Computed values

formula, symmetry, system, method, remark, result
orthorhombic TaMoCN, "Imm2, No. 44", -, DFT-LDA, -, formation energy from the elements -1.0 eV atom⁻¹
SrCa5Te6, C2/m, -, HSE06 hybrid DFT, -, calculated energy band gap 2.4 eV
tetragonal Ag₂TeI₄, "I4/m, No. 87", -, AM05, -, bulk elastic modulus 3 GPa
TiN, P63/mmc, started as NiAs type, DFT-LDA, doubtful: it includes the strain energy of another functional's geometry, energy difference ΔE vs. the rock salt (B1) structure 261.8 meV atom⁻¹